{"compound": "Ag8SbAsP", "space_group": "C2", "method": "LDA", "remark": "doubtful: it includes the strain energy of another functional's geometry", "energy of mixing from Ag8SbP2 and Ag8SbAs2 in the C2/m structure [meV/atom]": 2.782}